| compound | symmetry | system | theory | calculated energy gap [eV] |
|---|---|---|---|---|
| VPtGa | No. 63 | -3% uniaxial strain along [010] | PBEsol | 0.00 |
| Nb<sub>2</sub>CrB<sub>6</sub> | No. 191 | on the lattice of V2CrB6 | r2SCAN+SOC | 0.00 |
| Ta<sub>2</sub>NbRe<sub>4</sub> | No. 12 | - | r2SCAN | 0.00 |
| Mg<sub>2</sub>GaAl<sub>3</sub>O<sub>8</sub> | No. 160 | +2.4% biaxial strain in the (10-10) plane | DD-RSH-CAM | 6.94 |